{"formula": "Y6UO12", "sg": "R-3", "xc": "GW (G0W0 from r2SCAN)", "quasiparticle weight at valence top": 0.77, "quasiparticle weight at conduction bottom": 0.71}
{"formula": "VFe6Al", "sg": "P4/mmm", "xc": "r2SCAN", "bulk modulus [GPa]": 155}
{"formula": "MgNbVO6", "sg": "P42nm", "xc": "r2SCAN shifted to the HSE06 gap", "refractive index at 589 nm (across c)": 2.81, "refractive index at 589 nm (along c)": 2.84}
{"formula": "TlAgPuCl6", "sg": "P-31c", "xc": "r2SCAN+U", "calculated band gap [eV]": 0.67}
{"formula": "h-BN", "sg": "P63/mmc", "xc": "r2SCAN+rVV10 shifted to the HSE06 gap", "onset of direct absorption at 1 per μm [eV]": 4.90, "calculated onset above band gap [eV]": 0.03, "onset of direct absorption at 10 per μm [eV]": 5.07, "direct absorption at 589 nm [per μm]": 0.00, "efficiency of an ideal solar cell 0.5 μm thick by direct absorption [%]": 0.0}
{"formula": "Sc3CuSi2", "sg": "Pnma", "xc": "r2SCAN", "volume [Å³/atom]": 18.4}
{"formula": "Hf2Si", "sg": "I4/mcm", "xc": "r2SCAN", "permittivity at 633 nm (ε1)": 5.0, "permittivity at 633 nm (ε2)": 17}
{"formula": "SrMg3Pt", "sg": "P21/m", "xc": "r2SCAN", "shear modulus [GPa]": 12.7, "Young's modulus [GPa]": 34.2, "Poisson ratio": 0.35, "density [g/cm³]": 4.78, "hydrostatic bulk modulus [GPa]": 37.4, "universal anisotropy index": 5.3}
{"formula": "AmBrF", "sg": "P4/nmm", "xc": "r2SCAN", "electron density of states mass [m_e]": 0.33, "effective density of conduction states at 300 K [per cm³]": 4.7e+18, "distance to the next conduction band of its spin [eV]": 0.01, "hole mass [m_e]": 37, "hole density of states mass [m_e]": 35, "effective density of valence states at 300 K [per cm³]": 5.2e+21}
{"formula": "Li2SnI6", "sg": "P-31m", "xc": "r2SCAN+rVV10", "electron density of states mass [m_e]": 0.81, "effective density of conduction states at 300 K [per cm³]": 1.8e+19, "distance to the next conduction band [eV]": 3.74, "hole mass [m_e]": 1.4, "hole density of states mass [m_e]": 5.9, "effective density of valence states at 300 K [per cm³]": 3.6e+20}
{"formula": "Ba5Tm8Zn4O21", "sg": "I4/m", "xc": "r2SCAN", "elastic constant (C16) [GPa]": 7.6}
{"formula": "Y2RuCu3Ga4", "sg": "P-4m2", "xc": "r2SCAN", "mean Bader basin volume (Y) [Å³]": 15.7, "mean Bader basin volume (Ru) [Å³]": 20.8, "mean Bader basin volume (Cu) [Å³]": 16.4, "mean Bader basin volume (Ga) [Å³]": 17.0}